Computed values

Mg₂HfRh₅B₂ in P4/mbm, no. 127 / r²SCAN / Bader volume averaged over Mg sites 5.5 Å3 / Bader volume averaged over Hf sites 12.4 Å3 / Bader volume averaged over Rh sites 19.4 Å3 / Bader volume averaged over B sites 7.7 Å3
BaLaMn₂O₅ in P4/mmm, no. 123 / r2SCAN+U / Bader volume averaged over Ba sites 22.5 Å3 / Bader volume averaged over La sites 17.3 Å3 / Bader volume averaged over Mn sites 9.8 Å3 / Bader volume averaged over O sites 13.0 Å3